Calculated properties

* trigonal In5AlN6 (space group No. 156), As at the N position (site 1 of 6), 1 in 18: r2SCAN lattice constant a 3.513 Å, lattice constant c 17.18 Å, mean distance from the doped site to its 4 nearest neighbours 2.499 Å, change in volume per atom 3.672 %
* orthorhombic HfW2TiO8 (space group No. 65), F at the O position (next to 1 Hf and 2 W), 1 in 16: r2SCAN lattice constant a 6.649 Å, lattice constant b 6.998 Å, lattice constant c 5.933 Å, mean distance from the doped site to its 3 nearest neighbours 2.324 Å, change in volume per atom 1.300 %
* orthorhombic AgCuAs2S2 (space group No. 31): PBEsol lattice constant a 3.809 Å, lattice constant b 11.69 Å, lattice constant c 5.594 Å, density 5.137 g/cm³, mean distance to the nearest neighbour 2.301 Å, shortest distance between two atoms 2.243 Å
* Bi2Sb4Te9 (space group P-1): PBE+D3(BJ) lattice constant a 4.307 Å, lattice constant b 10.37 Å, lattice constant c 11.40 Å
* monoclinic Ge5Si (space group No. 8), In at the Si position, under +1.5% of biaxial strain in the (11-20) plane ({110} on the underlying cubic axes), 1 in 4: PBE lattice constant a 7.104 Å, lattice constant b 4.064 Å, lattice constant c 10.03 Å, mean distance from the doped site to its 4 nearest neighbours 2.610 Å, change in volume per atom 1.158 %
* WMoTe4, two-dimensional (2D) nanosheet: PBEsol lattice constant a 3.431 Å, lattice constant b 6.261 Å, mean distance to the nearest neighbour 2.734 Å, height between the outermost atoms 4.168 Å, mean distance from Te to its 3 nearest neighbours 2.756 Å
* trigonal CdZnSSe (space group No. 156): LDA lattice constant a 3.986 Å, lattice constant c 19.70 Å
* HfNF (space group F-43m): PBEsol lattice constant a 5.126 Å, density 10.43 g/cm³, mean distance to the nearest neighbour 2.220 Å, shortest distance between two atoms 2.220 Å
* zinc-blende InP (space group No. 216): PBEsol lattice constant a 5.879 Å, density 4.765 g/cm³, mean distance to the nearest neighbour 2.546 Å, mean distance from In to its 4 nearest neighbours 2.546 Å [experiment: a = 5.868 Å (300 K), density = 4.79 g/cm³ (300 K)]
* TiTaSi2 (space group P-6m2): r2SCAN lattice constant a 2.931 Å, lattice constant c 8.267 Å
* trigonal InGa2PAs2 (space group No. 156), S at the As position (next to 1 Ga and 3 In), 5.56% S: PBE lattice constant a 4.117 Å, lattice constant c 10.09 Å, mean distance from the doped site to its 4 nearest neighbours 2.590 Å, change in volume per atom 0.120 %
* orthorhombic Fe2Co (space group No. 69): PBEsol lattice constant a 2.788 Å, lattice constant b 3.973 Å, lattice constant c 11.89 Å, density 8.606 g/cm³, mean distance to the nearest neighbour 2.416 Å, shortest distance between two atoms 2.416 Å
* Mo4S4SeTe3 (space group Cm): PBE+D3(BJ) lattice constant a 26.46 Å, lattice constant b 3.289 Å, lattice constant c 5.681 Å
* rhombohedral Al6O (space group No. 166), N at the O position, 1 in 4: r2SCAN lattice constant a 7.408 Å, lattice constant c 19.06 Å, mean distance from the doped site to its 3 nearest neighbours 1.784 Å, change in volume per atom 0.498 %
* orthorhombic Ta3NbO10 (space group No. 38): PBE lattice constant a 7.211 Å, lattice constant b 7.196 Å, lattice constant c 9.532 Å
* trigonal NbMo3C2N2 (space group No. 156), B at the C position (next to 6 Mo), 1 in 8: r2SCAN lattice constant a 2.908 Å, lattice constant c 11.46 Å, mean distance from the doped site to its 6 nearest neighbours 2.220 Å, change in volume per atom 0.590 %
* orthorhombic KLaF4 (space group No. 31), Na at the K position, 1 in 4: PBEsol lattice constant a 3.812 Å, lattice constant b 6.756 Å, lattice constant c 7.288 Å, mean distance from the doped site to its 5 nearest neighbours 2.370 Å, change in volume per atom -2.647 %
* Ta2NbGe6 (space group C222), W substituting for Ta, 1 in 8: PBE lattice constant a 5.000 Å, lattice constant b 8.654 Å, lattice constant c 6.798 Å, mean distance from the doped site to its 10 nearest neighbours 2.793 Å, change in volume per atom -0.485 %
* TiTaC2 (space group R-3m), N substituting for C, 1 in 14: r2SCAN lattice constant a 3.114 Å, lattice constant c 15.21 Å, mean distance from the doped site to its 6 nearest neighbours 2.221 Å, change in volume per atom -0.341 %
* chalcopyrite-type ZnGeP2, Au at the Zn position, 10% Au: r2SCAN lattice constant a 5.464 Å, lattice constant c 10.69 Å, mean distance from the doped site to its 4 nearest neighbours 2.397 Å, change in volume per atom 0.374 %
* NaTlO2 (space group R-3m): r2SCAN lattice constant a 3.369 Å, lattice constant c 16.39 Å [experiment: a = 3.35, c = 16.52 Å (α-NaFeO2 type)]
* orthorhombic TiNbSi4 (space group No. 22): PBEsol lattice constant a 4.783 Å, lattice constant b 8.258 Å, lattice constant c 8.567 Å
* beta-Si3N4 (space group No. 176), C at the N position (site 2 of 2), 1 in 16: PBE lattice constant a 7.678 Å, lattice constant c 2.943 Å, mean distance from the doped site to its 3 nearest neighbours 1.811 Å, change in volume per atom 1.322 %
* tetragonal Hf4N3 (space group No. 139): PBEsol lattice constant a 4.480 Å, lattice constant c 9.023 Å
* orthorhombic BaSi2 (space group No. 62), Ga at the Si position (site 3 of 3), 1 in 16: PBEsol lattice constant a 8.851 Å, lattice constant b 6.687 Å, lattice constant c 11.34 Å, mean distance from the doped site to its 3 nearest neighbours 2.625 Å, change in volume per atom -0.215 %
* BaSiN2 (space group P21/c): PBE lattice constant a 6.449 Å, lattice constant b 7.652 Å, lattice constant c 5.657 Å
* cubic Sc2ZnAl (space group No. 225): PBEsol lattice constant a 6.659 Å, density 4.101 g/cm³, mean distance to the nearest neighbour 2.883 Å, shortest distance between two atoms 2.883 Å
* tetragonal InGa2P2As (space group No. 119), S at the As position, 1 in 5: PBE lattice constant a 4.052 Å, lattice constant c 17.34 Å, mean distance from the doped site to its 4 nearest neighbours 2.506 Å, change in volume per atom 0.484 %
* hexagonal Ni2AsI (space group No. 187): PBE lattice constant a 3.734 Å, lattice constant c 6.036 Å, density 7.274 g/cm³, mean distance to the nearest neighbour 2.507 Å, shortest distance between two atoms 2.369 Å
* monoclinic LaTa3O9 (space group No. 12), N at the O position (site 2 of 7), 1 in 18: PBEsol lattice constant a 16.67 Å, lattice constant b 5.531 Å, lattice constant c 9.722 Å, mean distance from the doped site to its 2 nearest neighbours 1.963 Å, change in volume per atom 0.795 %
* WSeS (space group P-6m2), Te substituting for S, 1 in 8: PBE+D3(BJ) lattice constant a 3.234 Å, lattice constant c 12.68 Å, mean distance from the doped site to its 3 nearest neighbours 2.711 Å, change in volume per atom 2.953 %
* rhombohedral Mg2AsBr (space group No. 166): PBE lattice constant a 4.048 Å, lattice constant c 19.73 Å, density 3.619 g/cm³, mean distance to the nearest neighbour 2.762 Å, mean distance from Br to its 6 nearest neighbours 3.106 Å